Q: What does PET-MAD-S 1.6 (machine-learned potential) give for MgAg2SnTe4 (P-42m)?
A: The E_f is -0.39 eV/atom.

Task: estimate the rVV10 result for a 2D sheet of Co₂AsTe₂ (double layer, interlayer rotation 180°, Te at the Co top site).
Answer: DOS within ~0.2 eV of EF 0.635 states/eV per atom and binding energy per unit area between the two layers 0.487 J/m^2